Formula  Symmetry  Case  Method  Result
Mn2SiSe4  Pnma  -  r²SCAN+rVV10  formation enthalpy -0.75 eV per atom
NaCoAs  P4/nmm  double counting: fixed, bands: pbesol, kelvin: 600  PBEsol+DMFT at 600 K with a fixed double counting  spectral weight on magnetic ions normalised to the total at the poorer edge of the DMFT energy gap, assigned 0 if there is no gap or a broad band sets it 0.00 %